Computed values

Task: estimate the r2SCAN+SOC result for CsNa2SbSe2S2 (space group Fmm2).
Answer: average electron effective mass 0.95 m0

Q: What does r2SCAN give for Ge4SSeTe2 (space group Pm)?
A: The average electron effective mass is 0.23 m0.

Task: estimate the HSE06+D3(BJ) result for In4TeSe2S (space group Pm).
Answer: average electron effective mass 0.15 m0

Task: estimate the PBEsol result for Rb2SrMgSb2 (space group P-4m2).
Answer: average electron effective mass 0.15 m0